Computed values

DFT-HSE06 run on Ca7AgV8O16 (space group C2) finished: calculated band gap = 1.65 eV
r2SCAN+rVV10 run on BiCuOSe (space group P4/nmm) finished: V/N = 17.1 Å³/atom
r2SCAN+rVV10 run on monoclinic Pb₂Rb₂Te₃ (space group #15), (100) facet finished: surface energy per unit area = 0.30 J m⁻²
DFT-r2SCAN run on rhombohedral In₂NTi₂ (space group #166), Bᵢ center finished: binding energy of an extra boron atom to the host lattice = -1.60 eV, relaxation volume Ω_rel of an interstitial boron atom = 2.7 Å³, change in total cell magnetisation on addition of one boron atom = 0.00 Bohr magnetons
DD-r2SCANH with spin-orbit coupling run on tetragonal GeRb₂Te₄Zn (space group #121) finished: minimum direct energy gap less the fundamental gap with the dielectric-dependent hybrid DD-r²SCANH = 0.58 eV
DFT-r2SCAN run on Gd3GaN (space group Pm-3m) (remark: the magnetic order is undecided) finished: net spin moment = 4.37 μB/atom
DFT-r2SCAN run on hexagonal GeLiY (space group #189) finished: V/N = 20.5 Å³/atom
DFT-r2SCAN run on Mg4CdTe5 (space group P3m1) finished: calculated band gap = 2.12 eV
DFT-r2SCAN run on orthorhombic Al₃Ir₂ (space group #71) finished: V/N = 13.8 Å³/atom
the study of adsorption in HSE06+D4 (starting from r2SCAN's structures) run on monoclinic C₄Nb₄Ti (space group #12), (31-2) facet finished: ΔE_ads of H (HSE06-D4) = -1.047 eV
r2SCAN+rVV10 run on rhombohedral InSbSe₂ (space group #166) finished: V/N = 26.6 Å³/atom
DFT-r2SCAN run on trigonal Bi₂Mg₄O₉ (space group #165) finished: modulus of rigidity (G) = 77 GPa, Young's modulus (Y) = 195 GPa